crystal; space group; case; theory; remark; result
Sr5MgIn4; P4/mmm, tetragonal; (110) facet, thickness t = 8.6 Å; DFT-r2SCAN; -; "average nearest-neighbor distance 3.476 Å; film thickness t from the outermost nuclear positions 5.872 Å; minimum atomic pair distance r_min 3.431 Å"
Zr3Mn2Au; P4/mmm, tetragonal; -; DFT-r2SCAN; -; electronic density of states near the Fermi level (within about 0.4 eV) 0.697 states/eV per atom
Co2FeSi; Fm-3m; Sn substituting for Fe, 12.5% Sn; DFT-PBEsol; -; "unit-cell edge length a 5.596 Å; average of the 8 shortest interatomic distances from the doping site 2.495 Å; relative change in volume per atom 2.533 %"
V3CoNi2Si3; P3m1, trigonal; silicon-site arsenic (As_Si) (site 2 of 3), 1 in every 12 substituted; DFT-r2SCAN; doubtful: the cells may be in different spin or electronic states, so their differences needn't come from the stated change; substitutional energy -0.7 eV
Au2Ag12In5; C2/m; -; DFT-PBEsol; -; volume 19 Å^3/atom
In2AlN3; P3m1, trigonal; neutral indium vacancy (VIn) (site 2 of 4), supercell of 36 atoms; DFT-PBEsol; -; "total spin magnetic moment of the cell 3 μB; largest local magnetic moment (spin contribution) 0.498 μB"
Cs2LiFeCl6; -; (110) thin film, with a thickness of about 14 Å; HISS; not the ground state; EA 4.8 eV
Ba2CN2I2; C2/m, monoclinic; (010) facet, thickness t = 7.1 Å; DFT-HSE06; -; γ_surf 0.2 J/m²
SrBiO2Br; P21/m, monoclinic; bismuth-site titanium (TiBi), 1 in every 6 substituted; DFT-HSE06; -; "unit-cell edge length a 7.163 Å; cell parameter along the b axis 4.207 Å; c-axis lattice parameter 7.949 Å; average of the 4 shortest interatomic distances from the doping site 1.944 Å; relative change in volume per atom -0.781 %"
TaW2Sn; Ama2, orthorhombic; -; MACE-MPA-0 (machine-learned potential); -; volume 17 Å^3/atom
RuRhCoAl; P3m1, trigonal; (11-20) facet, thickness t = 8.2 Å; DFT-r2SCAN; -; γ_surf 2.3 J/m²
Ca4SO3Cl4; C2, monoclinic; -; r2SCAN+D3(BJ); doubtful; harmonic average of the effective mass of holes over crystal directions 2.701 mₑ